Crystal	System	Functional	Remark	Result
pristine anatase TiO₂(101)	ordered monolayer of the thiol C6HF5S (R-SH → RS* + H*, R = pentafluorophenyl, H* on a surface anion)	r2SCAN+rVV10 on rev-vdW-DF2 geometries	this kind of calculation missed its lab check	packing density with the lowest energy per molecule among 2.07, 2.58 and 3.45 2.58 molecules/nm²
clean Al(111) single-crystal surface	ordered monolayer of the thiol C11H24S (R-SH → RS* + ½ H2, R = undecyl)	rev-vdW-DF2	this kind of calculation missed its lab check	packing density with the lowest energy per molecule among 3.63, 4.15 and 4.84 3.63 molecules/nm²
clean Au(111) single-crystal surface	ordered monolayer of the amine C18H39N (R-NH2 → RNH2*, R = octadecyl)	rev-vdW-DF2	this kind of calculation missed its lab check; without the herringbone reconstruction; at one density or more, not every molecule is bonded to the surface	packing density with the lowest energy per molecule among 3.92, 4.58 and 5.49 5.49 molecules/nm²
hydroxylated α-phase Al₂O₃ (1-102) bearing 4.1/nm² terminal OH and 4.1/nm² bridging OH	ordered monolayer of the aminosilane C12H29NSi (O-H* + R-SiMe2(NMe2) → O-SiMe2R* + HNMe2, R = octyl)	BEEF-vdW on rev-vdW-DF2 geometries	this kind of calculation missed its lab check	packing density with the lower energy per molecule (2.05 vs. 2.74) 2.05 molecules/nm²
bare NiAl(110)	ordered monolayer of the thiol C10H5F17S (R-SH → RS* + ½ H2, R = 1H,1H,2H,2H-perfluorodecyl)	optB88-vdW on rev-vdW-DF2 geometries	this kind of calculation missed its lab check	packing density with the lowest energy per molecule among 2.47, 2.89 and 3.46 2.89 molecules/nm²
clean Pt(111) single-crystal surface	ordered monolayer of the carboxylic acid C11H5F17O2 (R-COOH → RCOO* + ½ H2, R = 1H,1H,2H,2H-perfluorodecyl)	BEEF-vdW on rev-vdW-DF2 geometries	this kind of calculation missed its lab check	packing density with the lowest energy per molecule among 2.5, 3 and 3.75 2.50 molecules/nm²
bare hexagonal La₂O₃(0001)	ordered monolayer of the amine C12H27N (R-NH2 → RNH2*, R = dodecyl)	optB88-vdW on rev-vdW-DF2 geometries	this kind of calculation missed its lab check	packing density with the lowest energy per molecule among 2.99, 3.74 and 4.99 3.74 molecules/nm²
uncoated RuAl(110) substrate	ordered monolayer of the carboxylic acid C13H23F3O2 (R-COOH → RCOO* + ½ H2, R = 12,12,12-trifluorododecyl)	BEEF-vdW on rev-vdW-DF2 geometries	this kind of calculation missed its lab check; r2SCAN+rVV10's magnetism here may be an artefact	packing density with the lower energy per molecule (3.19 vs. 3.99) 3.99 molecules/nm²
bare rutile GeO2(110)	ordered monolayer of the phosphonic acid C6H7O3P (R-PO(OH)2 → RPO3H* + H*, R = phenyl, H* on a surface anion)	rev-vdW-DF2	this kind of calculation missed its lab check; sensitive to the slab's thickness; at one density or more, not every molecule is bonded to the surface; at one density or more, protons moved, so the layer isn't quite the equation's product; at one density or more, a proton has passed between the heads, so the equation gives their average form	packing density with the lowest energy per molecule among 2.8, 3.74 and 4.2 2.80 molecules/nm²
uncoated MgO(100) substrate	ordered monolayer of the carboxylic acid C11H5F17O2 (R-COOH → RCOO* + H*, R = 1H,1H,2H,2H-perfluorodecyl, H* on a surface anion)	BEEF-vdW on rev-vdW-DF2 geometries	this kind of calculation missed its lab check	packing density with the lowest energy per molecule among 2.84, 3.25 and 3.79 3.25 molecules/nm²
clean Rh(111) single-crystal surface	ordered monolayer of the phosphonic acid C11H25O3P (R-PO(OH)2 → RPO3H* + ½ H2, R = undecyl)	optB88-vdW on rev-vdW-DF2 geometries	this kind of calculation missed its lab check	packing density with the lowest energy per molecule among 3.22, 4.02 and 4.6 4.60 molecules/nm²
clean W(110) single-crystal surface	ordered monolayer of the phosphonic acid C11H26NO3P (R-PO(OH)2 → RPO3H* + ½ H2, R = 11-aminoundecyl)	rev-vdW-DF2	this kind of calculation missed its lab check	packing density with the lowest energy per molecule among 3.54, 4.04 and 4.72 4.72 molecules/nm²
bare Ir(111)	ordered monolayer of the thiol C11H24OS (R-SH → RS* + ½ H2, R = 11-hydroxyundecyl)	r2SCAN+rVV10 on rev-vdW-DF2 geometries	this kind of calculation missed its lab check	packing density with the lowest energy per molecule among 3.93, 4.49 and 5.24 3.93 molecules/nm²
uncoated RuO₂(110) substrate	ordered monolayer of the thiol C4H10S (R-SH → RS* + H*, R = butyl, H* on a surface anion)	rev-vdW-DF2	this kind of calculation missed its lab check; r2SCAN+rVV10's magnetism here may be an artefact; at one density or more, without spin, though the layer may be magnetic	packing density with the lowest energy per molecule among 2.55, 3.4 and 5.1 2.55 molecules/nm²
bare GaN(10-10)	ordered monolayer of the carboxylic acid C7H6O2 (R-COOH → RCOO* + H*, R = phenyl, H* on a surface anion)	BEEF-vdW on rev-vdW-DF2 geometries	this kind of calculation missed its lab check	packing density with the lowest energy per molecule among 2.43, 3.04 and 4.06 3.04 molecules/nm²
bare CoSi2(111), ending in a Si-Co-Si trilayer	ordered monolayer of the phosphonic acid C4H11O3P (R-PO(OH)2 → RPO3H* + ½ H2, R = butyl)	rev-vdW-DF2	this kind of calculation missed its lab check; at one density or more, a packing that reacted further is lower, so the layer may not last; at one density or more, a proton has passed between the heads, so the equation gives their average form; at one density or more, includes a rearrangement of the surface	packing density with the lower energy per molecule (3.28 vs. 4.1) 4.10 molecules/nm²
bare tetragonal SrTiO3(001), TiO2-ended	ordered monolayer of the amine C8H19N (R-NH2 → RNH2*, R = octyl)	BEEF-vdW on rev-vdW-DF2 geometries	this kind of calculation missed its lab check	packing density with the lower energy per molecule (3.3 vs. 4.95) 3.30 molecules/nm²
bare (001)-oriented monoclinic HfO₂ surface	ordered monolayer of the thiol C6HF5S (R-SH → RS* + H*, R = pentafluorophenyl, H* on a surface anion)	rev-vdW-DF2	this kind of calculation missed its lab check; at one density or more, includes a rearrangement of the surface; at one density or more, the reference surface relaxed to a lower form	packing density with the lowest energy per molecule among 1.9, 2.53 and 3.79 1.90 molecules/nm²
hydroxylated rutile SnO2(110), with 4.7 terminal OH and 4.7 bridging OH per nm²	ordered monolayer of the aminosilane C14H16F17NSi (O-H* + R-SiMe2(NMe2) → O-SiMe2R* + HNMe2, R = 1H,1H,2H,2H-perfluorodecyl)	BEEF-vdW on rev-vdW-DF2 geometries	this kind of calculation missed its lab check; sensitive to the slab's thickness	packing density with the lower energy per molecule (2.33 vs. 3.11) 2.33 molecules/nm²
bare Ni(111)	ordered monolayer of the thiol C8H18S (R-SH → RS* + ½ H2, R = octyl)	BEEF-vdW on rev-vdW-DF2 geometries	this kind of calculation missed its lab check	packing density with the lowest energy per molecule among 3.85, 4.81 and 5.5 5.50 molecules/nm²
β-Si₃N₄(0001) (6.0 OH/nm², 6.0 NH/nm²)	ordered monolayer of the silanetriol C6H3F5O3Si (O-H* + R-Si(OH)3 → O-Si(OH)2R* + H2O, R = pentafluorophenyl)	r2SCAN+rVV10 on rev-vdW-DF2 geometries	this kind of calculation missed its lab check; the silanes aren't cross-linked	packing density with the lower energy per molecule (2 vs. 4) 2.00 molecules/nm²
H-passivated Si(110) surface with one H per top-layer Si	ordered monolayer of the alkene C6H12 (Si-H* + R-CH=CH2 → Si-CH2CH2R*, R = butyl)	r2SCAN+rVV10 on rev-vdW-DF2 geometries	this kind of calculation missed its lab check	packing density with the lower energy per molecule (3.19 vs. 4.79) 4.79 molecules/nm²
unpassivated (10-10) face of wurtzite ZnO	ordered monolayer of the alcohol C10H5F17O (R-OH → RO* + H*, R = 1H,1H,2H,2H-perfluorodecyl, H* on a surface anion)	rev-vdW-DF2	this kind of calculation missed its lab check; at one density or more, protons moved, so the layer isn't quite the equation's product	packing density with the lowest energy per molecule among 1.99, 2.39 and 2.98 1.99 molecules/nm²
clean Ta(110) single-crystal surface	ordered monolayer of the phosphonic acid C6H7O3P (R-PO(OH)2 → RPO3H* + ½ H2, R = phenyl)	BEEF-vdW on rev-vdW-DF2 geometries	this kind of calculation missed its lab check; at one density or more, a proton has passed between the heads, so the equation gives their average form; at one density or more, a ring has leant over, and binds through its carbons	packing density with the lowest energy per molecule among 3.72, 4.35 and 5.21 3.72 molecules/nm²